Computed values

Within HSE06 hybrid DFT, the (111) surface plane of Na3In(PO4)2 [C2/m, monoclinic] (half a layer of Na termination above O, from the bulk band edges) is found to have an ionization potential of 7.25 eV.
Within r2SCAN+rVV10, the (001) surface plane of lanthanum iodide [Cmcm, orthorhombic] (I termination above LaI, from the bulk band edges) is found to have an ionization potential of 6.41 eV.
Within r2SCAN meta-GGA, the (103) surface of stannite Cu2MnSnSe4 [I-42m] (ending in half a plane of Cu over Se and Mn, from the bulk band edges) is found to have an ionization potential of 5.40 eV.
The (110) surface plane of Y2MnO4(AsO4) [I-4m2, tetragonal] (2 O termination above YAs, from the bulk band edges) was studied in r2SCAN+U, where its ionization potential equals 7.42 eV.
The (001) surface plane of La3Os2O10 [C2/m, monoclinic] (O termination above La, from the bulk band edges) was studied in r2SCAN meta-GGA, where its ionization potential equals 3.76 eV.
Within HSE06 hybrid DFT, the (110) surface plane of NiRhBO5 [Cc, monoclinic] (Ni termination above O, from the bulk band edges) is found to have an ionization potential of 7.69 eV.
Within HSE06 hybrid DFT, the (11-1) surface plane of beta-zinc pyrophosphate [C2/m, monoclinic] (half a layer of O termination above half a layer of O and P, from the bulk band edges) is found to have an ionization potential of 10.12 eV.
The (31-1) surface plane of BaSrCa2Te4 [P2/m, monoclinic] (BaCaTe2 (out of BaSrCa2Te4) termination above BaSrCa2Te4, from the bulk band edges) was studied in HSE06 hybrid DFT, where its ionization potential equals 4.70 eV.
Within HSE06 hybrid DFT, the (001) surface plane of AlPSe3S [P1, triclinic] (half a layer of P termination above 2 Se, from the bulk band edges) is found to have an ionization potential of 6.54 eV.
Within HSE06 hybrid DFT, the (100) surface plane of Gd2HfO5 [Cmcm, orthorhombic] (Gd2HfO5 termination above Gd2HfO5, from the bulk band edges) is found to have an ionization potential of 6.11 eV.
Within HSE06 hybrid DFT, the (10-10) surface of NaBeAs [P63/mmc] (ending in Be (out of BeAs) over As (out of BeAs) and 2 Na, from the bulk band edges) is found to have an ionization potential of 3.45 eV.
Within r2SCAN meta-GGA, the (001) surface plane of Nb2VO6 [P42/mnm, tetragonal] (half a layer of VO2 termination above NbO2, from the bulk band edges) is found to have an ionization potential of 3.44 eV.
Within r2SCAN+rVV10, the (010) surface plane of thallium lead iodide [Cmcm, orthorhombic] (half a layer of Tl termination above 2 I, from the bulk band edges) is found to have an ionization potential of 5.61 eV.
The (100) surface plane of RbMnP2O7 [P21/c, monoclinic] (O termination above PO and 2 O, from the bulk band edges) was studied in HSE06 hybrid DFT, where its ionization potential equals 10.34 eV.
Within r2SCAN meta-GGA, the (100) surface plane of KZn(HPO4)(H2PO4)·H2O [P-1, triclinic] (H termination above O (out of HO2), HO (out of HO2) and HO, from the bulk band edges) is found to have an ionization potential of 7.99 eV.
The (011) surface plane of YBi15O24 [Pm, monoclinic] (O termination above 2 O and 3 O, from the bulk band edges) was studied in r2SCAN meta-GGA, where its ionization potential equals 5.71 eV.
The (0001) surface plane of Rb2LiGaF6 [R-3m, rhombohedral] (half a layer of Li termination above Rb, from the bulk band edges) was studied in HSE06 hybrid DFT, where its ionization potential equals 8.55 eV.
The (10-14) surface of RhBO3 [R-3c] (ending in O over RhBO, from the bulk band edges) was studied in r2SCAN meta-GGA, where its ionization potential equals 6.61 eV.
Within r2SCAN meta-GGA, the (100) surface plane of tripotassium hydrogen diselenate [C2/c, monoclinic] (K termination above 2 O, from the bulk band edges) is found to have an ionization potential of 5.97 eV.
Within r2SCAN meta-GGA, the (10-11) surface plane of Ba4RhO6 [R-3c, rhombohedral] (Ba termination above 2 O, from the bulk band edges) is found to have an ionization potential of 3.12 eV.
Within HSE06 hybrid DFT, the (110) surface plane of Ag2Ga2Te3S [C2, monoclinic] (Ag termination above Te, from the bulk band edges) is found to have an ionization potential of 5.32 eV.
Within r2SCAN+rVV10, the (012) surface of C8H4ClN2OTl [P21/c] (ending in H over 2 H (out of TlH2), Tl (out of TlH2) and C, from the bulk band edges) is found to have an ionization potential of 5.22 eV.
The (010) surface plane of zirconium triselenide [Cmcm, orthorhombic] (2 Se termination above Zr, from the bulk band edges) was studied in r2SCAN+rVV10, where its ionization potential equals 5.58 eV.
The (110) surface plane of Ba2CoRuO6 [C2/m, monoclinic] (half a layer of Co termination above Ba, from the bulk band edges) was studied in HSE06 hybrid DFT, where its ionization potential equals 4.94 eV.